DFT results

Calculations on a Nb-for-Mg substitution in rock-salt MgO (Nb doping level: 6.25%) with GGA-PBEsol yield a net spin moment of the cell of 3 μB and a largest spin moment on one atom of 1.592 μB.
Calculations on orthorhombic ordered HfSn0.5Ge0.5O4 (No. 35) with r²SCAN yield a lattice constant a of 6.656 Å, a lattice constant b of 6.665 Å and a lattice constant c of 6.282 Å.
With r²SCAN, we obtain for a (100)-oriented tetragonal HfNb4N5 surface (No. 87) (10.5-Å-thick slab) a work function of 3.2 eV.
Calculations on cubic Re3As7 (No. 229) with revTPSS yield a density of states within about 0.4 eV of the Fermi level of 0.482 states/eV per atom.